DFT results

r2SCAN run on ScRhIrSi2 (I-4m2), neutral Ir vacancy, Ir-rich finished: unrelaxed formation energy E_f = 2.95 eV, total magnetic moment change ΔM = 0.0 Bohr magnetons
r2SCAN+rVV10 run on PrSbTe (P4/nmm), neutral Pr monovacancy, Pr-rich limit finished: unrelaxed formation energy E_f = 6.62 eV, change in total magnetization ΔM (4f moments not counted) = 0.0 Bohr magnetons